Computed values

| Crystal | Symmetry | Theory | Volume [Å³/atom] |
|---|---|---|---|
| Cu4Al3 | C2/m | EAM (force field) | 12.8 |